Computed values

| Formula | System | Theory | Remark | ΔBE(Si 2p3/2) vs. Si bonded to 3 H and N in SiH3(NiPr2)(g) [eV] |
|---|---|---|---|---|
| bare (10-10) face of AlN | Si atom (in SiH3; bonded to 3 H, and to N of the surface) of the adsorbed product of the step SiH3(NiPr2) → SiH3* + NiPr2*, adsorbate coverage of 1.08 per nm² | HSE06 ΔSCF on r²SCAN+rVV10 geometries | not checked against measurements; the product may have lower forms | -0.07 |